Simulation summary

Crystal & Symmetry & System & Functional & Remark & Result \\
\hline
tetragonal intermetallic FeCoNi2 & P4/mmm, No. 123 & neutral iron on the nickel site (FeNi), simulation box of 32 atoms & r2SCAN & - & density of states within about 0.4 eV of the Fermi level 0.601 states/eV per atom; spin polarisation near the Fermi level -54.60 %; net spin moment of the cell 49.85 μB; largest spin moment on one atom 3.049 μB \\
monoclinic KICl2 (potassium dichloroiodate) & C2/c, No. 15 & (0 0 1) facet, thickness t = 8.7 Å & SG4 & - & surface energy 0.04 J/m² \\
tetragonal BaAg2BSe4 & I-42m, No. 121 & neutral silver vacancy (VAg), simulation box of 32 atoms & r2SCAN & - & mean outward shift of the defect site's first shell of neighbours -0.015 Å; largest shift of a host atom 0.372 Å \\
hexagonal Zr4C2AsSe & P-6m2, No. 187 & - & HSE06 & - & theoretical band gap 0.00 eV \\
tetragonal BaRhB (barium rhodium boride) & P4/nmm, No. 129 & (1 0 0) facet, thickness t = 9.7 Å & LDA & doubtful: it includes the strain energy of another functional's geometry & surface energy 1.27 J/m² \\
orthorhombic CoVO4 (cobalt vanadium oxide) & Cmcm, No. 63 & (1 1 0) facet, thickness t = 13.5 Å & HISS & doubtful & ionization potential 7.01 eV \\
(1 0 1)-oriented tetragonal intermetallic Mg4Pd5Au surface & P4/mmm, No. 123 & thickness t = 12.6 Å & SG4 & - & work function 3.79 eV \\
triclinic TlPb5Sn2S4Se4 & P-1, No. 2 & dopants far apart & r2SCAN & - & interaction energy of the pair (negative for attraction) 0.075 eV \\
hexagonal Sc4InGeC2 & P-6m2, No. 187 & neutral germanium interstitial (Ge_{i}), 32-atom cell, chemical potentials of the pure elements & r2SCAN & - & formation energy 1.41 eV \\
orthorhombic intermetallic WMo11 & Immm, No. 71 & neutral molybdenum vacancy (VMo) (site 5 of 5), W-rich limit, 24-atom supercell & PET-OMat-S (machine-learned potential) & - & formation energy 3.04 eV \\
trigonal Ta3MoGa2C2 (tantalum molybdenum gallium carbide) & P3m1, No. 156 & gallium-site lithium (LiGa) (next to 6 Ga and 6 Ta), sublattice concentration 1/8 & PBEsol & - & density of states within about 0.4 eV of the Fermi level 0.410 states/eV per atom \\
Y5HfN6 & C2/m & - & PBEsol & - & bulk modulus 188 GPa \\
V2Ni8AlGa & P-1 & - & BEEF-vdW & - & volume 11.7 Å³ per atom \\
Ir5In2Sn5 & I4mm & - & r2SCAN & doubtful: the average over energy may be far from the value at the Fermi level itself, and can even change the other way & density of states within about 0.4 eV of the Fermi level 0.382 states/eV per atom \\
(11-20)-oriented rhombohedral intermetallic RuRh2Pd surface & R-3m, No. 166 & thickness t = 6.7 Å & HSE06 & doubtful & density of states within about 0.2 eV of the Fermi level 0.743 states/eV per atom \\
orthorhombic CuCoNiO4 (copper cobalt nickel oxide) & Imma, No. 74 & - & LDA & - & theoretical gap between filled and empty levels 0.018 eV \\
HfNb2TiO8 & Pmm2 & neutral Ti-on-Nb antisite (site 1 of 2), 24-atom cell & PBEsol+DMFT & - & largest lasting moment of a d shell in the paramagnet 0.154 μB; largest instantaneous moment of a d shell 1.413 μB \\
Zn3Mo2O9 & P21/m & Bi substituting for Mo (site 2 of 2), 1 in 4 & HSE06 & doubtful: it includes the strain energy of another functional's geometry & substitution energy 8.62 eV \\
(11-20)-oriented rhombohedral InGaNAs surface & R3m, No. 160 & thickness t = 3.7 Å & HSE06 & - & electron affinity 3.50 eV \\
UCdO4 & Cmmm & - & DD-PBE0 & - & theoretical widest gap near the Fermi level 4.167 eV; theoretical gap between filled and empty levels 4.167 eV \\
(10-11)-oriented rhombohedral Y4SeS2 surface & R-3m, No. 166 & thickness t = 13.3 Å & HSE06 & doubtful: it includes the strain energy of another functional's geometry & surface energy 1.06 J/m² \\
Pb2TiSnO6 & R3 & In substituting for Pb (site 2 of 2), 1 in 8 & r2SCAN+rVV10 & doubtful: it includes the strain energy of another functional's geometry & substitution energy 1.22 eV \\
(11-20)-oriented rhombohedral intermetallic CoPdNi3 surface & R3m, No. 160 & thickness t = 5.1 Å & PBEsol & - & surface energy 2.35 J/m² \\
trigonal SrMg5P4 (strontium magnesium phosphide) & P-3m1, No. 164 & - & r2SCAN+D3(BJ)-ATM & - & formation energy -0.98 eV per atom \\
Ba2TiMnSe6 & - & (10-10) film, about 12 Å thick, with S for the outermost Se & HISS & - & largest spin moment on one atom 3.647 μB \\
SrLuCuSe3 & Cmcm & P substituting for Se (5-fold site), 1 in 18 & AM05 & - & theoretical widest gap near the Fermi level 1.002 eV; theoretical gap between filled and empty levels 0.000 eV \\
monoclinic MgCd3HgTe5 (magnesium cadmium mercury telluride) & Cm, No. 8 & (0 1 0) facet, thickness t = 4.6 Å & r2SCAN & - & ionization potential 5.64 eV \\
tetragonal Cs3OsO4 (cesium osmium oxide) & I4/mmm, No. 139 & neutral cesium vacancy (VCs) (8-fold site), simulation box of 32 atoms & r2SCAN & - & spin polarisation near the Fermi level 86.96 %; net spin moment of the cell 3 μB; largest spin moment on one atom 0.318 μB \\
monoclinic intermetallic SrLaAgZn & Pm, No. 6 & - & r2SCAN & - & density of states within about 0.4 eV of the Fermi level 0.878 states/eV per atom \\
tetragonal intermetallic RhPd8 & I4/mmm, No. 139 & neutral rhodium on the palladium site (RhPd) (next to 10 Pd and 2 Rh), simulation box of 27 atoms & r2SCAN & - & density of states within about 0.4 eV of the Fermi level 1.741 states/eV per atom \\
MgScNb2N4 & P2/m & neutral Sc-on-Mg antisite, 32-atom cell & HISS & - & density of states within about 0.4 eV of the Fermi level 0.238 states/eV per atom \\
(1 0 0)-oriented tetragonal intermetallic AgAl3 surface & P4/nmm, No. 129 & thickness t = 5.7 Å & r2SCAN & - & work function 4.12 eV \\